Within r²SCAN, a (100) slab of BaCuSeF [P4/nmm, #129] is found to have an E_surf of 0.5 J/m^2. Within the study of adsorption in HSE06 (starting from r²SCAN's structures), a (130) slab of YPdAg [Cmcm, #63] is found to have a DFT-HSE06 adsorption energy of atomic carbon of 3.385 eV, a HSE06 adsorption energy of CH3 of 0.62 eV and a HSE06 adsorption energy difference E_ads(C) − E_ads(CH3) of 2.77 eV. InSiTe3 [P-31m, #162] was studied in r²SCAN, where its ion-clamped dielectric constant (r²SCAN) equals 11.00. Within r²SCAN+rVV10, YCu2ScTe4 [P2/m] is found to have a K_0 of 50 GPa.